We ran r2SCAN+rVV10 on monoclinic CsScP<sub>2</sub>Se<sub>4</sub>S<sub>3</sub> (#5) and found that its nearest neighbours (P–S) is 2.02 Å, its nearest neighbours (P–Se) is 2.18 Å, its nearest neighbours (Sc–S) is 2.60 Å and its nearest neighbours (Cs–S) is 3.58 Å.
When cubic KNaCaSn (#216) is calculated with HSE06, the calculated band gap is 1.10 eV.
When tetragonal ScHfGa<sub>6</sub> (#123) is calculated with r2SCAN, the bulk modulus is 94 GPa.
We ran r2SCAN shifted to the HSE06 gap on monoclinic Na<sub>3</sub>SiS<sub>3</sub> (#14) and found that its refractive index at 589 nm (at 48° from a) is 2.03, its refractive index at 589 nm (at 20° from c) is 2.11 and its refractive index at 589 nm (along b) is 2.12.
When BaFeRuP2 (I-4m2) is calculated with r2SCAN, the nearest neighbours (Fe–P) is 2.30 Å, the nearest neighbours (Ru–P) is 2.30 Å and the nearest neighbours (Ba–P) is 3.39 Å.
We ran r2SCAN on cubic Yb<sub>4</sub>Rh<sub>7</sub>As<sub>6</sub> (#229) and found that its permittivity at 633 nm (ε1) is 0.63 and its permittivity at 633 nm (ε2) is 17.
We ran r2SCAN+rVV10 on CaZnSb2 (Pnma) and found that its permittivity at 633 nm (ε1) is 9.5 and its permittivity at 633 nm (ε2) is 8.8.
We ran r2SCAN on orthorhombic Sc<sub>8</sub>Ru<sub>2</sub>Pd (#44) and found that its volume is 20.4 Å³ per atom.